Task: estimate the LDA result for a neutral H vacancy in CuH3NCl (I213) (48-atom cell).
Answer: calculated maximum gap around the Fermi energy 2.237 eV and calculated E_gap (HOMO-LUMO) 0.079 eV

Task: estimate the HSE06 result for rhombohedral La2Rh3Ni (R-3m, #166).
Answer: mean density of states in a window of roughly ±0.4 eV centred on EF 0.465 states/eV per atom

Task: estimate the r²SCAN result for monoclinic W2Mo2Co (Cm, #8).
Answer: ΔHf 0.2 eV/atom

Q: What does LDA give for orthorhombic NaCd7O8 (Fmmm, #69) (close pair) (remark: doubtful: it includes the strain energy of another functional's geometry)?
A: The E(pair) − E(isolated defects) is 0.121 eV.